DFT results

* AgSb (space group I4$_{1}$/amd, No. 141): r2SCAN-L D(E) averaged from about 0.2 eV below to about 0.2 eV above E$_{F}$ 0.447 states/eV per atom